Computed values

Task: estimate the r²SCAN result for Cs3WH7 (Fmm2).
Answer: occupation n_5p per Cs atom 6.0, mean energy of the filled cesium 5p states measured from the valence band edge -9.13 eV, occupation n_5d per W atom 4.9, mean energy of the filled tungsten 5d states measured from the valence band edge -1.79 eV, occupation n_1s per H atom 1.4 and mean energy of the filled hydrogen 1s states measured from the valence band edge -2.73 eV